When SiH(NMe2)3 adsorbed on bare bixbyite Y2O3(111) (molecular adsorption, coverage 0.52 nm⁻²) is calculated with r2SCAN+rVV10 (remark: at best metastable, as a reacted form is lower in r2SCAN+rVV10), the length of the shortest adsorbate-to-surface N-Y bond is 2.77 angstrom, the largest change in Si–N bond distance upon adsorption is 0.045 angstrom and the largest change in C–N bond distance upon adsorption is 0.039 angstrom.